{"formula": "TiTcNiAl", "sg": "F-43m", "xc": "DFT-r2SCAN", "formation energy [eV/atom]": -0.60}
{"formula": "Ti6SnGeN2", "sg": "C2/m, monoclinic", "case": "2 + 2 superlattice", "xc": "DFT-PBEsol", "elastic Debye temperature [K]": 512.7}